Computed values

SevenNet-0 (machine-learned potential) run on Co2CdSi [Cmmm] finished: cell volume per atom = 13.0 Å3/atom
r2SCAN+D3(BJ) run on AgAuAsPO4 [Pm] finished: cell volume per atom = 15.2 Å3/atom
HSE06 hybrid DFT run on Pt₃PdCoNiSi₆ [Pm, monoclinic] finished: cell volume per atom = 13.2 Å3/atom
r2SCAN meta-GGA run on V₂W₂B₃C [Cm, monoclinic] finished: cell volume per atom = 9.5 Å3/atom